DFT results

NH$_3$ on O-precovered Ir(111) (9.7 O/nm²), cell cross-section 1.03 nm^2 by r2SCAN+rVV10//rev-vdW-DF2 (remark: the same calculation in rev-vdW-DF2 missed its lab check on clean surfaces; the layer rearranges into a higher form than its reference, and a lower one may exist; the search may have missed a lower arrangement of the layer) → adsorption energy (negative if bound) -1.41 eV, change in adsorption energy from the clean surface (positive if weaker) 0.06 eV
Si$_2$H$_6$ on Br-precovered Mo(110) (3.6 Br/nm²), cell cross-section 1.12 nm^2 by rev-vdW-DF2 (remark: this method missed its lab check on clean surfaces; an adsorbate has partly split; it may split as it lands) → adsorption energy (negative if bound) -3.82 eV